{"compound": "zircon (ZrSiO₄)", "system": "fluorine atom occupying an oxygen lattice site, μ_tot(q = +1) = 0 μB, μ_tot(q = 0) = 1 μB", "method": "r2SCAN + one-dimensional multiphonon theory with HSE06 coupling", "remark": "one charge is never the lowest (negative U); from an extrapolated curve; near or past the s-wave limit, so it only shows fast capture; such values missed their lab check badly, and real capture can be far faster", "direct multiphonon electron capture cross-section at 300 K, charge state +1 [cm²]": 3.6e-14}
{"compound": "interstitial H atom near the interface of a GeO₂ layer on Ge(001)", "system": "1.9 Å deep in the amorphous GeO₂ measured from interface #2, number of bonds: 1 to O for charge +1 e, 1 to Ge for charge -1 e", "method": "HISS", "remark": "one site in one model; one charge is only metastable; its rebonding leaves an atom further out short of a bond; the same calculation in HSE06 missed its lab check", "(+1/-1) charge transition level above the Ge VBM [eV]": 0.98}
{"compound": "amorphous Al2O3 on amorphous InGaZn4O7", "system": "Al atom (bonded to 4 O at 1.70 to 1.80 Å; 2.7 Å from the defect's centre; 1.4 Å into the amorphous InGaZn4O7 from the interface) at an O vacancy with added N (charge +2; spin moment 1 μB; 0.6 Å into the amorphous InGaZn4O7 from the interface) in a stack", "method": "PBEsol ΔSCF on HSE06 geometries", "remark": "atoms' shifts narrowly missed their lab check; one small model of the interface; includes a wider rearrangement of the stack; the frozen core made Al's shifts 12% off in test molecules; includes this model's interface dipole", "initial-state component of the Al 2p binding-energy shift, referenced to the average peak position inside the pristine a-Al₂O₃ [eV]": 0.58, "final-state term in ΔEB(Al 2p), taking the interior mean of the defect-free amorphous Al₂O₃ as zero [eV]": -0.34}
{"compound": "hydroxylated α-Al2O3(0001), with 15.3 bridging OH per nm²", "system": "band of the rock of CH3 bonded to Si (mixed with the antisymmetric Si-C stretch of CH3 bonded to Si; the 3rd highest in wavenumber of 3 such; 2 modes per cell) at the reacting site before the step O-SiMe3* + TiCl4 → O-TiCl3* + SiMe3Cl (earlier: SiMe3(NMe2) binds at O-H and loses NMe2 as HNMe2), 1.4 nm² cell", "method": "PBEsol", "remark": "not checked against measurements; rough, from few k-points", "IR intensity per cell summed over both in-plane directions [km/mol]": 40}
{"compound": "reaction Mo(CH2CHCHCH2)3(g) + 2 (CH3)3CNH2(g) → Mo(s) + 2 CH3C(CH2)CH3(g) + 4 CH3CHCH2(g) + N2(g)", "method": "r2SCAN+rVV10//rev-vdW-DF2", "remark": "this method missed its lab check, putting depositions too far uphill", "electronic contribution to the reaction energy [eV]": 0.73, "reaction free energy ΔG(T = 200 °C, pi = 1 bar for each gas) [eV]": -3.28, "reaction free energy ΔG(T = 300 °C, pi = 1 bar for each gas) [eV]": -4.04, "reaction free energy ΔG(T = 400 °C, pi = 1 bar for each gas) [eV]": -4.80}
{"compound": "monoclinic zirconium(IV) oxide", "space_group": "P2₁/c, no. 14", "system": "platinum atom occupying a zirconium lattice site, μ_tot(q = -2) = 0 μB, μ_tot(q = -3) = 1 μB", "method": "HISS + one-dimensional multiphonon theory with HSE06 coupling", "remark": "one charge is never the lowest (negative U); other routes probably dominate; such values missed their lab check badly, and real capture can be far faster", "direct multiphonon electron capture cross-section at 300 K, charge state -2 [cm²]": 6.9e-24}
{"compound": "elemental ruthenium", "space_group": "P6₃/mmc, no. 194", "system": "Cl-O complex (off-center substitutional Cl at the Ru site, interstitial O), 96-site cell, pair separation 3.02 Å, no common host neighbours, Cl with 3 and O with 4 Ru neighbours", "method": "r²SCAN", "minimum O-Ru distance [Å]": 1.88}
{"compound": "amorphous In-Ga-Zn oxide (In:Ga:Zn = 4:1:1)", "system": "O atom (bonded to 3 In and 1 Ga; 3.75 Å from the defect) at an O vacancy with one H 3.6 Å away (charge -1; as H on metal; the missing O was bonded to 2 In, 1 Ga and 1 Zn; the metals nearest to the vacant site are Zn at 1.8 Å, In at 1.8 Å, Zn at 2.5 Å, In at 2.7 Å and In at 3.5 Å)", "method": "LAK on r2SCAN geometries", "remark": "such values missed their lab check; a learned potential made the glass; it may ionize in a larger cell; metals trap two of the electrons, and in HSE06 such forms are almost never as stable as charge +1", "oxygen-17 quadrupolar coupling C_Q [MHz]": -3.11}
{"compound": "reaction CoCp(CO)2(g) + 5/2 HCHO(g) → Co(s) + 5/2 C2H2(g) + 9/2 CO(g) + 5/2 H2(g)", "method": "RPBE//rev-vdW-DF2", "remark": "this method missed its lab check, putting depositions too far uphill", "electronic contribution to the reaction energy [eV]": 7.20, "reaction free energy ΔG(T = 200 °C, pi = 1 bar for each gas) [eV]": 2.30, "reaction free energy ΔG(T = 300 °C, pi = 1 bar for each gas) [eV]": 1.44, "reaction free energy ΔG(T = 400 °C, pi = 1 bar for each gas) [eV]": 0.57}
{"compound": "zinc blende gallium monoarsenide", "space_group": "F-43m, no. 216", "system": "copper atom occupying a gallium lattice site, μ_tot(q = -1) = 1 μB, μ_tot(q = -2) = 0 μB", "method": "r²SCAN", "remark": "from an extrapolated curve; such barriers missed their lab check, and real ones can be far lower", "Eb,p (classical, CC diagram, q = -2 before capture) [eV]": 0.64}
{"compound": "hydroxylated monoclinic HfO2(001), with 7.6 bridging OH per nm²", "system": "reaction O-H* + O-Zr(NMe2)3* → (O)2Zr(NMe2)2* + HNMe2 (later ligand exchange; following O-H* + Zr(NMe2)4 → O-Zr(NMe2)3* + HNMe2; the grafted Zr is bonded to two O and one OH of the surface), 1.06 nm² cell", "method": "r2SCAN+rVV10", "post-reaction HOMO level of the slab relative to E_vac (any gaseous by-product removed) [eV]": -5.10, "slab LUMO energy relative to vacuum after the reaction step (any gaseous product removed) [eV]": -1.59, "net change over the step in the simulation cell's out-of-plane dipole (positive outwards, initial surface to final surface, any gas-phase product removed) [e Å]": 0.13}
{"compound": "amorphous mixed oxide of indium, gallium and zinc in the atomic proportions 2:1:3", "system": "O atom (bonded to 2 In, 1 Ga and 1 Zn; 2.85 Å from the defect) at an O vacancy (charge +2; the missing O was bonded to 2 In and 2 Zn; nearest metals In at 2.4 Å, In at 2.4 Å, Zn at 2.6 Å, Zn at 3.4 Å and Zn at 3.5 Å)", "method": "HSE06 on r2SCAN geometries", "remark": "such values missed their lab check; a learned potential made the glass", "oxygen-17 quadrupolar coupling C_Q [MHz]": 2.01}